DFT results

| compound | symmetry | case | functional | average DOS within approximately ±0.4 eV of the Fermi level [states/eV per atom] |
|---|---|---|---|---|
| ZnWF6 | R-3, No. 148 | neutral V_Zn defect, 32-atom supercell | GAM | 0.836 |